| Formula | Symmetry | Method | Result |
|---|---|---|---|
| Rh2Te3 | Pbcn | DFT (PBE) | volumetric mass density 8.60 g/cm^3; energy relative to competing phases 5 meV per atom; cohesive energy of the solid 4.12 eV atom⁻¹; N(E_F) 0.33 per eV per atom |
| Fe2OBr4 | C2/m | r2SCAN+U+rVV10 | ΔE_f -0.72 eV atom⁻¹ |